ZrTi4NbN6 (space group P3m1, trigonal) / HSE / formation energy from the elements -1.68 eV atom⁻¹
A15 Mo3Al (space group Pm-3n) / LAK / formation energy from the elements -0.26 eV atom⁻¹